Computed values

formula, symmetry, case, theory, remark, surface energy σ [J m⁻²]
SnPb3Se2Te2, C2/m, "(100) surface, 7.2 Å film", GGA-PBEsol, -, 0.44
tetragonal ordered Ga₀.₅Al₀.₅P, "P4̄m2, no. 115", "(100) surface plane, 13.4 Å film", PET-OMat-S+D3(BJ) (machine-learned potential), -, 1.10
zinc blende aluminium arsenide, -, "(110) surface plane, 10.0 Å film", PET-MAD-S 1.6 (machine-learned potential), -, 0.84
CsTlI2, P-3m1, "(10-10) surface, 13.5 Å film", GGA-PBEsol, doubtful: it includes the strain energy of another functional's geometry, 0.09